crystal & symmetry & case & theory & remark & result & experiment \\
\hline
monoclinic SrCa(O2)(OH)2 & P21/m & - & r2SCAN & - & K0 41 GPa & - \\
monoclinic Ba2CeN2 & C2/m & - & r²SCAN+rVV10 & - & calculated density 5.84 g/cm3; energy above the convex hull of competing phases 36 meV per atom; energy of cohesion 4.72 eV per atom; density of states at the Fermi level 0.81 per eV per atom & - \\
orthorhombic TiNbFe2CoSi & Cmc21 & - & r2SCAN & - & formation enthalpy -0.41 eV per atom & - \\
orthorhombic KTlTa2Te2O12 & Imm2 & (112) slab & r2SCAN & may be polar & surface energy 1.12 J m-2 & - \\
orthorhombic YSn3 & Amm2 & - & r2SCAN & - & magnetic moment 0.00 μB/atom & - \\
rock-salt NaF & - & - & r2SCAN & - & formation enthalpy -2.98 eV per atom & formation enthalpy = -136 kcal/mol (rock salt) \\
LiBC & P63/mmc & interstitial H & the study of a defect (r²SCAN+rVV10, against HSE06's band edges) & - & E_form (mid-gap Fermi level, growth conditions favoring the defect) 1.88 eV & - \\
tetragonal Co5B2As & I4/mcm & - & r2SCAN & - & formation enthalpy -0.12 eV per atom & - \\
NaCrF6 & P42/mcm & (103) surface & r²SCAN+U+rVV10 & may be polar & surface energy 0.28 J m-2 & - \\
tetragonal AuAl & P4/nmm & (110) slab, slab: large & RPBE & - & ΔE_O (RPBE) 0.29 eV & - \\
monoclinic Ni2FeTe4 & C2/m & - & r2SCAN & - & shear modulus μ 30 GPa; E-modulus 76 GPa & - \\
monoclinic CsAsO3 & P21/c & - & r²SCAN+rVV10 & - & shear modulus μ 10 GPa; E-modulus 27 GPa & - \\
triclinic Be2V2O7 & P-1 & - & r²SCAN+rVV10 & - & shear modulus μ 80 GPa; E-modulus 197 GPa & - \\
MgSb2 & Immm & - & r²SCAN+rVV10 & - & mean atomic volume 25.9 A^3/atom & - \\
hexagonal Lu2ZrN3 & P63/mmc & - & r2SCAN & - & formation enthalpy -2.00 eV per atom & - \\
orthorhombic NaZn5S5I & Pca21 & - & r²SCANh & - & formation enthalpy -1.07 eV per atom & - \\
LiCu3Zr2O6 & C2/m & - & r2SCAN & - & calculated density 5.07 g/cm3; energy above the convex hull of competing phases 61 meV per atom; energy of cohesion 5.75 eV per atom & - \\
monoclinic Sc4Ti9C11 & C2/m & - & r2SCAN & - & energy above the convex hull of competing phases 21 meV per atom; energy of cohesion 6.78 eV per atom; density of states at the Fermi level 0.23 per eV per atom & - \\
orthorhombic GaAs & Pnma & - & the study of doping limits (r²SCAN, against HSE06's band edges) & - & p-type pinning energy relative to the VBM -0.79 eV; n-type doping limit below the CBM -0.47 eV & - \\
orthorhombic Cu3P4S3I3 & Pnma & - & r²SCAN+rVV10 & - & formation enthalpy -0.22 eV per atom & - \\
AgV2F7 & P-1 & - & r2SCAN & - & K0 62 GPa & - \\
orthorhombic CuInZrSeS2 & Cmcm & - & HSE06 & - & calculated smallest direct gap 1.15 eV; calculated band gap in the presence of spin-orbit coupling 1.06 eV & - \\
orthorhombic Th3ReC4 & Pmmm & - & r²SCAN+rVV10 & - & shear modulus μ 95 GPa; E-modulus 242 GPa & - \\
monoclinic W2O5 & C2/c & (40-1) slab & r2SCAN & perhaps lowered by a distortion & surface energy 0.95 J m-2 & - \\
SbC2N2F5 & Cmcm & - & r²SCAN+rVV10 & - & shear modulus μ 7 GPa; E-modulus 18 GPa & - \\
triclinic CuMn6O13 & P-1 & - & r²SCAN+U & - & magnetic moment 0.85 μB/atom & - \\
orthorhombic Mg2Zn & Fddd & slab: large & r2SCAN & - & r2SCAN-calculated hydrogen adsorption energy ΔE_H -0.33 eV & - \\
orthorhombic Al2VS4 & Pnma & - & r²SCAN+rVV10 & - & largest site-resolved magnetic moment 2.37 μ_B; magnetisation μ0M 0.00 T; energy by which FM order is favored over the best competing order -14 meV per magnetic atom & - \\
triclinic BeAl15Hf7AsO40 & P1 & - & r²SCAN0 & - & energy above the convex hull of competing phases 115 meV per atom & - \\
monoclinic ZnScAlO4 & P2/m & - & a search for surface states (r²SCAN) & - & calculated portion of the bandgap spanned by surface states 0.04 eV; calculated energy by which filled surface states extend into the bandgap 0.00 eV; calculated band gap narrowing due to unoccupied surface states 0.04 eV & - \\
Ni3MnO4 & I4/mmm & - & r²SCAN+U & - & K0 197 GPa & - \\
monoclinic ZnIn6Al2SnN10 & P21 & - & r2SCAN & - & formation enthalpy -0.39 eV per atom & - \\